Calculated properties

fragmentation of surface-bound Si<sub>3</sub>H<sub>8</sub> into SiH<sub>3</sub>SiH<sub>2</sub> and SiH<sub>3</sub> adsorbates on Si-terminated TaSi<sub>2</sub>(10-12) after preadsorption of 7.9 × 10¹⁴ Br atoms/cm², surface cell area 1.53 nm² | r2SCAN+rVV10//rev-vdW-DF2 (remark: the same calculation in rev-vdW-DF2 missed its lab check on clean surfaces' barriers; the surface itself rearranges; an adsorbed state may be short-lived; the layer has a lower arrangement that the search missed; the layer rearranges into a higher form than its reference, and a lower one may exist; may include a further rebuilding of the surface; only an estimate, as no saddle converged) | transition-state energy relative to the separately adsorbed products: 1.27 eV
gas-phase protolysis Pt(MeCp)(CH3)I2 + HI → Pt(MeCp)I3 + CH4 | PBE0-D3(BJ)//ωB97X-D3(BJ) (remark: the same calculation in ωB97M-V missed its lab check on transition metals' reaction enthalpies) | enthalpy change of the reaction at 298 K: -86.4 kJ mol⁻¹
gas-phase reaction MoH2Cp2 + cyclo[NHSiH2NHSiH2] → MoH(NHSiH2NHSiH3)Cp2, second reactant: a molecular model of a silazane ring of two Si; surface modeled: silicon nitride | PBE0-D3(BJ) on a saddle from the learned potential OrbMol-v2 (remark: not checked against measurements; DFT didn't confirm this saddle; a structure keeps a stray imaginary mode) | singlet TS electronic energy with respect to the isolated reactants: 148.7 kJ mol⁻¹
wurtzite ZnO(0001) with a bridging hydroxyl coverage of 5.6 OH/nm², reaction OH* + EtOH → OEt* + H2O (surface group's replacement), 1.08 nm² surface cell | RPBE//r2SCAN+rVV10 (remark: not checked against measurements; a barrierless path may exist; a higher saddle may lie on the way; a lower path may exist; the polar slab has an unscreened field; the product isn't quite the equation's; the saddle covers only a later part of the step; the saddle covers only part of the step) | E<sub>a</sub>,rev (from adsorbed products): 0.05 eV
GaAs, As antisite on the Ga site next to B replacing Ga (As<sub>Ga</sub>–B<sub>Ga</sub>), charge +1, spin 1/2, about Cs symmetry, nucleus: As with 1 As at 2.49 Å and 3 Ga at 2.49 Å, 4.15 Å from the atom with the most spin, mean of 2 alike | PBEsol on HSE06 geometries | arsenic-75 quadrupolar coupling constant C<sub>Q</sub>: 126 MHz | Voronoi spin population of the atom: 0.074 electrons
zinc-blende ZnSe in F-43m, Sb on Zn's site, charge +1, no free-carrier scattering, 1e20 defects/cm³ | r2SCAN + T-matrix and Boltzmann transport (remark: this method missed its lab check on dopants that give free carriers; the defect's scattering is probably a little low) | relative lowering of the 300 K lattice thermal conductivity: 48 % | excess thermal resistivity at 300 K: 50 m K/kW
wurtzite-structure GaN containing 4.17 at.% magnesium and 4.17 at.% tin relative to total cations, σ = 0, Ga<sub>44</sub>Mg<sub>2</sub>Sn<sub>2</sub>N<sub>48</sub> SQS (one configuration), lowest path found for P reversal of 48 f.u., no constraint on the path | r2SCAN+rVV10 | transition-state volume per cation: 23.56 Å³ | axial ratio c/a of the saddle-point configuration: 1.643 | calculated band-gap energy (at the transition state): 2.00 eV
Ga<sub>2</sub>O<sub>3</sub> in the amorphous state, Ga atom (neighbours O at 1.83, 1.86 and 1.87 Å; H at 1.55 Å; nearest metal Ga at 3.04 Å; 1.55 Å from the defect) at an O vacancy with one H 2.9 Å away (charge -1; as H on metal; the missing O was bonded to 3 Ga; the metals nearest to the vacant site are Ga at 1.3 Å, Ga at 1.6 Å, Ga at 2.6 Å, Ga at 3.5 Å and Ga at 3.5 Å) | HSE06 on r2SCAN geometries (remark: such values missed their lab check; a learned potential made the glass; metals trap two of the electrons) | quadrupole interaction constant C_Q of the ⁷¹Ga nucleus: 15.4 MHz | quadrupolar asymmetry parameter η<sub>Q</sub>: 0.86